Calculated properties

compound & space group & system & theory & remark & result \\
\hline
TiSi2 & Cmcm & (010) surface, C49 structure, axes a < c < b, 20.3 Å slab, relaxed in the 1×1 cell, cut between atomic planes 1.57 Å apart, with Si outermost on both sides, for the Si atom 2.45 Å below the outermost atom & r²SCAN & - & outward displacement from the ideal bulk position 0.00 angstrom; magnitude of the lateral shift from the unrelaxed bulk position 0.00 angstrom; QTAIM atomic charge -0.44 e; nearest-neighbour Si-Si distance 2.507 angstrom \\
PtSi & Pnma & (101) surface, MnP-type structure, axes b < a < c, 16.3 Å slab, relaxed in the 1×1 cell, cut between atomic planes 0.78 Å apart, with Si outermost on both sides, for the Pt atom 2.22 Å below the outermost atom & r²SCAN & in r2SCAN the structure is unstable, or nearly so, even before it's strained & outward displacement from the ideal bulk position -0.03 angstrom; magnitude of the lateral shift from the unrelaxed bulk position 0.01 angstrom; QTAIM atomic charge -1.24 e; nearest Pt–Si separation 2.409 angstrom \\